Computed values

| Crystal | Space group | System | Method | Remark | Result |
|---|---|---|---|---|---|
| PbS₃ | #11 | - | r2SCAN + SOC | The undoped crystal's own electrons and holes change the coefficient by 10 μV/K or more up to 10¹⁸ per cm³ at 600 K and up to 10¹⁹ at 900 K, and the second set's often at heavier doping and lower temperature too. Those values hang on the gap, and on giving electrons and holes the same relaxation time. r2SCAN usually makes a gap too narrow. HSE06 gives these bands a gap of 0.60 eV | Seebeck coefficient at zero doping and T = 300 K -65 uV/K; Seebeck coefficient at zero doping and T = 600 K -29 uV/K; Seebeck coefficient at zero doping and T = 900 K -12 uV/K |
| Hf₂Se₃S | #31 | temp. 600 K | r2SCAN+rVV10 | - | frequency ω at which the normalized cumulative κL reaches 50% 36 cm-1; frequency ω at which the normalized cumulative κL reaches 90% 96 cm-1 |
| SrCuSbTe₃ | #11 | p-type carriers | HSE06 + SOC | - | thermoelectric power (TEP) at 900 K with doping of 1e+18 per cubic centimetre 218 uV/K; thermoelectric power (TEP) at 900 K with doping of 1e+19 per cubic centimetre 459 uV/K; thermoelectric power (TEP) at 900 K with doping of 1e+20 per cubic centimetre 269 uV/K; thermoelectric power (TEP) at 900 K with doping of 1e+21 per cubic centimetre 76 uV/K |
| Li₂La₂Si₃ | #63 | - | r2SCAN + SOC | The undoped crystal's own electrons and holes change the coefficient by 10 μV/K or more up to 10²⁰ per cm³ at 300 K, up to 10²¹ at 600 K and up to 10²¹ at 900 K, and the second set's often at heavier doping and lower temperature too. Those values, of which some even have their sign reversed, hang on the overlap, and on giving electrons and holes the same relaxation time. r2SCAN can close a real gap. HSE06 gives these bands no gap | undoped conductivity σ divided by scattering time τ at room temperature 45 ×10¹⁸ per Ω m s; undoped conductivity σ divided by scattering time τ at 600 K 53 ×10¹⁸ per Ω m s; undoped conductivity σ divided by scattering time τ at 900 K 60 ×10¹⁸ per Ω m s |
| CdZnO2 | P-4m2 | holes | HSE06 + SOC | - | maximum power factor divided by relaxation time at room temperature 13 ×10¹⁰ W/(m K² s); maximum power factor divided by relaxation time at 600 K 44 ×10¹⁰ W/(m K² s); maximum power factor divided by relaxation time at 900 K 76 ×10¹⁰ W/(m K² s) |
| OsSi₂ | #12 | - | r2SCAN + SOC | The undoped crystal's own electrons and holes change the coefficient by 10 μV/K or more up to 10²⁰ per cm³ at 300 K, up to 10²⁰ at 600 K and up to 10²¹ at 900 K, and the second set's often at heavier doping and lower temperature too. Those values hang on the overlap, and on giving electrons and holes the same relaxation time. HSE06 gives these bands a gap of 0.24 eV | Seebeck coefficient at zero doping and 300 K with 1/τ(E) ∝ DOS(E) 6 uV/K; Seebeck coefficient at zero doping and 600 K with 1/τ(E) ∝ DOS(E) 16 uV/K; Seebeck coefficient at zero doping and 900 K with 1/τ(E) ∝ DOS(E) 25 uV/K |
| Cd₂OS | #8 | - | DFT-r2SCAN | - | centre of the most intense infrared absorption band 354 cm-1; intensity of the strongest IR band 350 km/mol; combined IR intensity of all vibrational modes 1870 km/mol; ωLO,max 468 cm-1 |
| Cr₃Rh | #223 | - | DFT-r2SCAN | - | mean phonon frequency ⟨ω⟩ for Cr atoms 199 cm-1; mean phonon frequency ⟨ω⟩ for Rh atoms 153 cm-1 |